Calculated properties

According to DFT-PBE, Mn2SiGe (P21) has a smallest first-neighbour distance of manganese of 2.297 Å and a distance from Mn to its farthest first-shell neighbor of 2.873 Å.
According to DFT-PBEsol, HgMnSSe (No. 8) has a smallest first-neighbour distance of manganese of 2.331 Å and a distance from Mn to its farthest first-shell neighbor of 2.505 Å.